First-principles data

## wurtzite AlN [P63mc], B on Al's site next to Be on Al's site, charge 0, spin 1/2, about C1 symmetry
r2SCAN on HSE06 geometries results
net spin on all the Al atoms: 0.01 electrons
net spin on all the B atoms: -0.02 electrons
net spin on all the Be atoms: 0.01 electrons
net spin on all the N atoms: 1.00 electrons

## θ-Al2O3 [C2/m], complex of fluorine substituting for oxygen and nitrogen substituting for oxygen (F_O–N_O), q = -1, S = 1/2, 3-fold and 4-fold coordinated O sites with mean Al–O distances of 1.83 and 1.93 Å, approximate C1 symmetry
PBEsol on HSE06 geometries results
remark: this charge is never the stable one
net spin on all the Al atoms: 0.53 electrons
net spin on all the F atoms: 0.07 electrons
net spin on all the N atoms: 0.00 electrons
net spin on all the O atoms: 0.40 electrons